First-principles data

InGaAsBi [P3m1] was studied in PET-OMAD-S (machine-learned potential), where its B0 equals 46 GPa.